DFT results

[DFT-r2SCAN] W2IrB2 [Immm]: net magnetization = 0.00 Bohr magnetons per atom